Calculated properties

PET-MAD-S 1.6 (machine-learned potential) run on Hf₃GeO₈ [Pmm2, #25] finished: volume = 11.0 Å³/atom
DFT-PBEsol run on Ga₂InPAs₂ [Imm2, #44] finished: volume = 23.5 Å³/atom